| Formula | System | Theory | Remark | Result |
|---|---|---|---|---|
| perovskite BaTiO3 with 6 Y for Ba and 6 Al for Ti in 8 formula units | one quasi-random cell, stress-free, space group Cc | r2SCAN+rVV10 | not checked against measurements | effective coordination number of Y 8.3; maximum yttrium offset with respect to its site in the ideal structure 0.27 Å; mean Al–X distance (X = bonded atom) 1.912 Å; length of the shortest bond to any aluminum atom 1.873 Å; effective coordination number of Al 6; maximum aluminum offset with respect to its site in the ideal structure 0.07 Å |
| Y,Mo co-doped antipolar orthorhombic Pbca HfO₂ with 6.25% Y and 3.12% Mo on the cation sites | zero stress, one Hf₂₉Y₂MoO₆₄ special quasirandom structure (SQS) | r2SCAN+rVV10 | - | effective coordination number of Y 6.8; average length of bonds to Y 2.262 Å; effective coordination number of Hf 6.8; average length of bonds to Hf 2.133 Å; effective coordination number of Mo 6.4; average length of bonds to Mo 1.977 Å |
| antipolar orthorhombic (Pbca) Hf0.5Zr0.5O2 with Y on 3.12% of the cation sites and H on 1.56% of the anion sites | stress-free, one quasi-random Zr16Hf15YO63H cell | r2SCAN+rVV10 | - | effective coordination number of Y 6.9; average length of bonds to Y 2.250 Å; effective coordination number of Hf 6.9; average length of bonds to Hf 2.134 Å; effective coordination number of Zr 6.8; average length of bonds to Zr 2.149 Å |